Calculated properties

r2SCAN+rVV10 predicts that a surface Zr atom (bonded to 6 O, and to O of the adsorbate; 1.8 Å below the adsorbate-free surface's top heavy atom) beside reacted acetylacetone (enol) (split into C5H7O2 (on Zr) and H (on O)) on hydroxyl-covered monoclinic ZrO<sub>2</sub>(-111) with a bridging OH density of 4.5 × 10¹⁴ cm⁻² (coverage 0.75 per nm²) (remark: other products may be lower) has a min. Zr-O bond distance of 2.06 angstrom, a distance from Zr to its farthest bonded O neighbor of 2.21 angstrom and a Zr–O bond length to the adsorbate of 2.24 angstrom.
HSE06 on r2SCAN+rVV10 geometries predicts that ZnO in the NaCl (B1) structure containing 4.17% calcium on the metal sites (stress-free, one quasi-random Zn46Ca2O48 cell) (remark: the same calculation in r2SCAN+rVV10 missed its lab check) has an energy referenced to the wurtzite polymorph of 243.3 meV per formula unit.
PBEsol (partly with r2SCAN force constants) + T-matrix and Boltzmann transport predicts that an Au-on-In substitution in zinc-blende indium phosphide (neutral, 2 unpaired electrons, 1e20 defects/cm³, 300 K, relaxation-time approximation) (remark: the same calculation in r2SCAN missed its lab check; leaves out scattering by the defect's spin or reorientation; from a small supercell, whose images affect the defect strongly; sensitive to a small gap between the defect's levels) has a frequency at which the cumulative κ<sub>L</sub> reaches 50% of its total of 1.3 THz and a phonon MFP Λ at κ<sub>cum</sub>/κ<sub>L</sub> = 50% of 130 nm.
harmonic transition-state theory on optB88-vdW//rev-vdW-DF2 predicts that the AlH<sub>2</sub>Cl* → AlH<sub>2</sub>* + Cl* step on the Al-terminated γ-TiAl(110) slab (remark: the same calculation in rev-vdW-DF2 missed its lab check on barriers; a bond is so stretched that an adsorbate may be little more than its pieces) has a log10 of the forward rate constant in s⁻¹ at 200 °C of 7.4, a log10 of the forward rate constant in s⁻¹ at 300 °C of 8.3 and a log10 of the forward rate constant in s⁻¹ at 400 °C of 9.0.